Computed values

## decomposition of surface-bound SiH4 to surface-bound SiH3 and H on Rh(111) with 11.9 coadsorbed F atoms per nm², in-plane cell area 1.01 nm²
r²SCAN+rVV10//rev-vdW-DF2 results
remark: not checked against measurements; it may split as it lands; an adsorbed state may be short-lived; the slab's lower magnetic state isn't used
ΔE of reaction with adsorbates at infinite separation: 0.53 eV

## cubic InAl3P4 in P-43m, rhenium-on-aluminum substitution (Re_Al), atomically ordered alloy
r²SCAN with HSE06 band edges results
remark: spin-orbit coupling matters here, and is left out; less sure for a partly filled d or f shell; the host's gap may be too narrow
ε(2+/+) − Ev: 0.42 eV
Ec − ε(2+/+): 1.98 eV
ε(+/0) − Ev: 1.01 eV
Ec − ε(+/0): 1.39 eV
ε(0/−) − Ev: 2.10 eV
Ec − ε(0/−): 0.31 eV

## Cl-terminated Si(111) (initially one Cl per surface Si) with 5.2 Cl atoms per nm² replaced by F, recoil ejection of SiF from the surface, 1.15 nm² cell, 0 K, initial velocity along the outward normal given to the whole SiF unit, which is anchored by 3 Si-Si bonds and whose Si sits 2.06 Å below the top atom
r²SCAN results
remark: Bader's method divides the host's own bonds unreliably
net Bader charge of the kicked silicon atom prior to recoil: 0.76 e
average Bader charge on the bonded Si neighbours prior to recoil: 0.07 e

## amorphous gallium zinc oxide with an atomic Ga:Zn ratio of 1:2, O atom (bonded to 4 Zn; 3.05 Å from the defect) at an O vacancy (charge 0; the missing O was bonded to 4 Zn; nearest metals Zn at 1.4 Å, Zn at 1.4 Å, Zn at 1.7 Å, Zn at 3.1 Å and Zn at 3.4 Å)
HSE06 on r²SCAN geometries results
remark: such values missed their lab check; a learned potential made the glass
oxygen-17 quadrupolar coupling C_Q: 1.61 MHz

## amorphous indium zinc oxide (1:2 In:Zn) with one O replaced by Cl, O site originally coordinated by Zn (1.88 Å) and two In (2.03 and 2.05 Å)
r²SCAN results
remark: a learned potential made the glass; not checked against measurements; one site in one model; includes a lasting rearrangement of the glass
Fermi level, counted upwards from the conduction band minimum, at which the ion takes two electrons and parts into a neutral O vacancy and a distant ion (charge +1): 0.53 eV

## GaF3(01-12) surface with one added formula unit of GaF3, ligand transfer F* + HCl → Cl* + HF, which hands Cl to the added Ga atom (originally bonded to 6 F), surface area of 2.01 nm² per cell
transition-state theory on RPBE//r²SCAN+rVV10 results
remark: r2SCAN+rVV10 missed its lab check on barriers; a barrierless path may exist; a surface atom is also pulled from its site; the saddle may be that of another motion
log10 of the rate in s⁻¹ at which a free site reacts over the barrier with the gas at 1 Torr, 150 °C: -4.3
log10 of the rate in s⁻¹ at which a free site reacts over the barrier with the gas at 1 Torr, 250 °C: -3.0
log10 of the rate in s⁻¹ at which a free site reacts over the barrier with the gas at 1 Torr, 350 °C: -2.1

## solid La2(OtBu)2(C5H5)4, molecular crystal, space group P21/c, Z = 2 in the primitive cell, hypothetical structure based on the Er analogue
r²SCAN+rVV10//rev-vdW-DF2 results
remark: the same calculation in rev-vdW-DF2 missed its lab check on differences between like compounds; melting and decomposition are ignored; a very soft mode may overstate the entropy and pressure
log10(p_vap/Pa) at 25 °C: -11.9
log10(p_vap/Pa) at 200 °C: -0.7
log10(p_vap/Pa) at 250 °C: 1.1
log10(p_vap/Pa) at 300 °C: 2.6
subl. temp. (VP = 1 mmHg): 556 K

## amorphous-phase ZnSnO3, reaction Zn-O + H2 → Zn-H + H-O of one molecule with one Zn-O bond, for cleavage of one typical Zn–O bond of length 2.06 Å, Zn center bound to 5 O, departing O bound to 2 Sn and 2 Zn, angles at O of 104°, 109° and 110° to the bond
r²SCAN+rVV10 results
remark: a learned potential made the glass
computed supercell bandgap at the Γ point prior to insertion of the molecule: 1.24 eV
computed HOMO–LUMO gap of the reactant-complex cell at Γ: 1.29 eV

## gaseous VCl3(OSiMe3)⁺, singlet, cation of: trichloro(trimethylsiloxo)vanadium
ωB97X-D3(BJ) results
V–Cl distance (center to ligand): 2.074 Å
V–O distance: 1.610 Å
Cl–V–Cl valence angle: 110 deg
min ∠Cl-V-O: 108 deg
largest ∠Cl–V–O: 109 deg

## Cl-covered In0.5Ga0.5As(110) at a coverage of 2.7 Cl atoms/nm², starting from the clean surface, reaction HCl(g) → Cl(surface) + 1/2 H2(g), surface area of 1.46 nm² per cell
HSE06//r²SCAN+rVV10 results
remark: r2SCAN+rVV10 missed its lab check on metals; a rebuilt layer, which a real surface needn't reach; the alloy is an ordered stand-in
average reaction energy from zero to this coverage: -0.82 eV

## gaseous TeH(NEt2), name: (diethylamido)hydridotellurium
r²SCAN-D4//ωB97X-D3(BJ) results
remark: not checked against measurements; the ion is at best metastable
adiabatic ionization energy: 7.04 eV

## unmodified aluminum (111), ordered monolayer of the carboxylic acid C11H5F17O2 (R-COOH → RCOO* + ½ H2, R = 1H,1H,2H,2H-perfluorodecyl), areal density 3.63 nm⁻², 1-molecule supercell
rev-vdW-DF2 results
remark: this kind of calculation missed its lab check; such changes were mostly too negative; a thicker slab binds a little more weakly
coating-induced work function change: 0.44 eV

## diffusion of the Si vacancy along the coincidence interface of tetragonal MoSi2(110) with TiN(001), matched at 6:12 surface cells, rotated by 1.7°, TiN strained by 2.7% and -3.8%
r²SCAN results
remark: this method missed its lab check; an idealized interface
energy of the defect at the boundary minus that of the same defect in bulk MoSi2: -1.52 eV

## fluorinated (001)-oriented m-HfO2 slab with 7.6 bridge-bonded F atoms per nm², Si atom (bonded to 3 C and Cl) of intact adsorbed SiMe3Cl, surface concentration Γ = 0.95 nm⁻²
r²SCAN ΔSCF on r²SCAN+rVV10 geometries results
remark: not checked against measurements; one of several forms of this termination; the surface is metastable, as it has a lower form; at best metastable, as a reacted form is lower
Si 2p3/2 photoelectron line shift in binding energy, with Si coordinated to 3 C and one Cl in TMCS vapor set to zero: 0.25 eV
initial-state part of the Si 2p3/2 shift relative to Si bonded to 3 C and Cl in gaseous SiMe3Cl: 1.18 eV
screening contribution to the Si 2p3/2 binding-energy shift relative to Si bonded to 3 C and Cl in chlorotrimethylsilane vapour: -0.93 eV

## initially bare Ag(100), after adsorbing 12.0 O per nm², removal of one surface atom as Ag(g), 1.33 nm² cell
rev-vdW-DF2//r²SCAN+rVV10 results
remark: not checked against measurements; a rebuilt layer, which a real surface needn't reach; an upper bound
energy cost of removal at the easiest site found, with any ligands abstracted from the surface: 2.62 eV

## CH2CH2I adsorbed on Ir(111) precovered with 1.9 hfac per nm², 1.61 nm² cell, hfac: hexafluoroacetylacetonate
rev-vdW-DF2 results
q_Bader(ads): 0.32 e
work function shift upon adsorption: -0.50 eV
ω_max of the adsorbate (harmonic): 3055 1/cm